DFT results

When δ-Er2S3 in P21/m is calculated with r²SCAN, the B/G is 2.08, the longitudinal sound velocity v_L is 4.47 km s⁻¹, the transverse elastic wave velocity v_t is 2.42 km s⁻¹, the average sound speed v_avg is 2.70 km s⁻¹, the Debye temperature is 282 K and the minimum lattice contribution to the thermal conductivity is 0.64 W m⁻¹ K⁻¹.

We ran r²SCAN on SrMgAu2Ga in No. 119 and found that its spectral position of the reflectivity minimum is 420 nm and its reflectance at the dip is 48 %.